Simulation summary

## NaTlF4 (P63mc)
r²SCAN results
net magnetization: 0.0 μ_B/atom

## LiCa6Co(SeO3)8 (No. 82), gap: HSE06, wavelength: 589, thickness: 500
r²SCAN+U with independent particles and HSE06's gap, at long wavelengths results
long-wavelength refractive index (IPA): 1.77
long-wavelength birefringence in the independent-particle approximation: 0.013

## CaLaAl (No. 194)
r²SCAN results
volumetric mass density: 3.77 g/cm3
cohesive energy per atom: 3.53 eV/atom
density of states at the Fermi level: 0.184 per eV per atom

## CaNi4B (No. 191)
r²SCAN results
shear elastic modulus: 66 GPa
Young modulus: 174 GPa